DFT results

MS-B86bl gives a neutral platinum antisite on the silicon site in PtGaSi (P4/nmm, #129) (24-atom cell) a DOS within ~0.4 eV of EF of 0.365 states/eV per atom.